r2SCAN+rVV10 predicts that the reaction Ge-S + NH3 → Ge-NH2 + H-S of one molecule with one Ge-S bond in GeS<sub>2</sub> (amorphous) (no molecule present yet, one scissile bond of 2.15 Å chosen for a low-energy TS, Ge to be attacked linked to 3 S, leaving-group S linked to 2 Ge at 105° to that bond) (remark: a learned potential made the glass) has a partial charge of the attacked germanium from Bader analysis of 1.31 e and a QTAIM charge of the leaving S atom of -0.62 e. r2SCAN+rVV10 gives the reaction Ge-Ge + HCl → Ge-Cl + H-Ge of one molecule with one Ge-Ge bond in GeSe (amorphous) (at one 2.5 Å bond picked as typical, with the attacked Ge bonded to 3 Se and 1 Ge, and the leaving Ge to 4 Ge at angles of 82°, 107° and 112° to the bond, with the molecule beside it, before it reacts) (remark: a learned potential made the glass) a partial charge of the attacked germanium from Bader analysis of 0.75 e, a QTAIM charge of the leaving Ge atom of 0.08 e, a Bader effective charge of the Cl atom originating from the molecule of -0.42 e and a Bader charge of the transferred hydrogen of 0.33 e.